{"compound": "Li1 Zn1", "space_group": "Cmmm, no. 65", "method": "DFT (PBE)", "remark": "doubtful: it includes the strain energy of another functional's geometry", "energy relative to the Fd-3m order [meV/atom]": 61.78}